DFT results

Task: estimate the PBEsol on HSE06 geometries result for a Co atom occupying a Si lattice site in 3C-carborundum (space group F-43m, cubic) (3C polytype, charge -2, spin 3/2, about Td symmetry, nucleus: Co with 4 C at 2.02 Å, part of the defect and with the most spin).
Answer: spin density integrated over the atom's Voronoi cell 1.424 electrons

Q: What does DD-PBE0 on HSE06 geometries give for C on O's site next to Sc on Hf's site in monoclinic HfO2 (space group P21/c) (charge +2, spin 1/2, on the O site with 3 Hf at a mean 2.08 Å, about C1 symmetry, nucleus: Hf with 6 O at 2.07 to 2.20 Å and 1 C at 2.29 Å, 2.29 Å from the atom with the most spin)?
A: The spin density integrated over the atom's Voronoi cell is 0.099 electrons.

Task: estimate the PBEsol on HSE06 geometries result for a Si atom occupying a Zr lattice site paired with a Hf atom occupying a Zr lattice site in monoclinic zirconium oxide (space group P21/c, monoclinic) (charge -1, spin 1/2, about C1 symmetry, nucleus: Hf with 7 O at 2.04 to 2.26 Å, part of the defect, 3.45 Å from the atom with the most spin).
Answer: spin density integrated over the atom's Voronoi cell 0.011 electrons